First-principles data

Calculations on the (10-11) surface of Li4CaSb2 [R-3m] (7.9 Å film) with PET-MAD-S 1.6 (machine-learned potential) yield a specific surface energy of 0.61 J/m².
With DFT-LDA, we obtain for a (110)-oriented surface of Cu₂NiIr [P4mm] (5.5 Å thick) (remark: doubtful: it includes the strain energy of another functional's geometry) a specific surface energy of 3.03 J/m².
With HSE06 hybrid DFT, we obtain for the (11-20) surface of Ba2AuO2I [R-3m] (8.7 Å film) a specific surface energy of 0.38 J/m².
With PET-MAD-S 1.6 (machine-learned potential), we obtain for a (101)-oriented surface of γ-ZrH [P4₂/mmc] (5.4 Å thick) a specific surface energy of 1.60 J/m².
With HSE06 hybrid DFT, we obtain for a (010)-oriented surface of WTiO₅ [Cm] (7.6 Å thick) a specific surface energy of 0.55 J/m².
Calculations on a (100)-oriented surface of Ga₄InAs₂Sb₃ [I-4m2] (8.5 Å thick) with HSE06 hybrid DFT (remark: doubtful: it includes the strain energy of another functional's geometry) yield a specific surface energy of 0.49 J/m².
Calculations on a (110)-oriented surface of B2 ZnSc (11.7 Å thick) with MACE-MPA-0 (machine-learned potential) yield a specific surface energy of 1.30 J/m².
Calculations on a (010)-oriented surface of PdK₂F₃Br [Amm2] (9.9 Å thick) with GGA-PBEsol yield a specific surface energy of 0.33 J/m².